Formula & Functional & Remark & Result \\
\hline
amorphous SiO2/largely crystalline HfO2 with an oxide layer whose cations are 75% Ba and 25% Mg & r2SCAN with HSE06's opening & a learned potential made the glass & computed slab gap 4.614 eV \\
cubic AlP(110) on a tetragonal CuInS2(110) substrate & r2SCAN+rVV10 with dielectric-dependent hybrid r2SCAN band edges & - & valence offset (film less substrate) -0.63 eV \\
InSe(0001) (P63/mmc) covered by hexagonal HfB2(0001) & r2SCAN+rVV10 with HSE06 band edges & this method failed a lab check: a barrier's change between two metals on one substrate & electron barrier 0.54 eV; hole barrier 0.58 eV \\
LaOCl(001) covered by Pb(001) & r2SCAN+rVV10 with HSE06 band edges & - & electron barrier 1.48 eV \\
cubic BP(110) on a SiC(110) (F-43m) substrate & DFT-HSE06 & this method missed its lab check & conduction offset (film less substrate) 1.29 eV \\
fcc Cu(100)/cubic Nb3Ge(100) interface & r2SCAN+rVV10 & - & work of separation 3.59 J/m²; shortest distance across 2.51 Å; contact potential 0.56 eV \\
a-ZrO2–crystalline NbTiC2 interface, with 7 interfacial O atoms per nm² & DFT-r2SCAN & a learned potential made the glass; this method failed its lab check & effective work function 3.890 eV \\
monolayer GaS/Sc(10-10) interface & r2SCAN+rVV10 with HSE06 band edges & the sheet didn't stay whole; this method failed a lab check: a barrier's change between two contacts, against spectra & electron barrier 1.994 eV; hole barrier 1.28 eV \\